zinc-blende GaAs (F-43m), Ga on As's site next to Zn on Ga's site, charge -1, atom: Zn with 3 As at 2.39 Å and 1 Ga at 3.07 Å, part of the defect | r2SCAN ΔSCF (remark: such values missed their lab check, which had only other elements; one k-point can split like atoms by about 0.3 eV) | Zn 2p core-level shift with respect to Zn_Ga in the -1 charge state 0.60 eV | initial-state contribution to the Zn 2p core-level shift relative to substitutional Zn on the Ga site in charge state -1 0.60 eV | final-state component of the Zn 2p CLS (vs. Zn_Ga with q = -1) 0.00 eV
zinc-blende SeZn (F4̄3m, cubic), Sn on the Zn site, charge +2, atom: Zn with 4 Se at 2.42 to 2.55 Å, 4.1 Å from the defect | PBEsol ΔSCF on r2SCAN geometries (remark: such values missed their lab check, which had only other elements) | Zn 2p core-level shift (CLS) referenced to the ideal bulk crystal 0.69 eV
amorphous oxide with a metal composition of In:Ga:Zn = 1:2:1, Zn atom (neighbours O at 1.91, 1.96, 2.04 and 2.05 Å; nearest metal Ga at 2.98 Å; 2.41 Å from the defect) at interstitial H (charge +1; as a hydroxyl; nearest metals Zn at 2.4 Å, Ga at 2.5 Å, In at 2.7 Å, Zn at 2.8 Å and Zn at 2.9 Å) | r2SCAN ΔSCF (remark: not checked against measurements; a learned potential made the glass; without the cell's charged background, about 0.2 eV higher per unit of positive charge) | ΔBE(Zn 2p) relative to the Zn mean in the defect-free film 0.94 eV
amorphous oxide with a metal composition of In:Ga:Zn = 2:1:3, Zn atom (with a share of the trapped electrons; neighbours O at 1.90 and 2.01 Å; nearest metal In at 2.55 Å; 1.17 Å from the defect) at an O vacancy (charge 0; the missing O was bonded to 1 In and 2 Zn; nearest metals Zn at 1.2 Å, In at 1.8 Å, Zn at 2.5 Å, Zn at 3.3 Å and Zn at 3.3 Å) | r2SCAN ΔSCF (remark: not checked against measurements; a learned potential made the glass) | ΔBE(Zn 2p) relative to the Zn mean in the defect-free film 0.61 eV